Computed values

r2SCAN meta-GGA gives TaNi6In in P63/mmc a computed E_gap of 0.00 eV.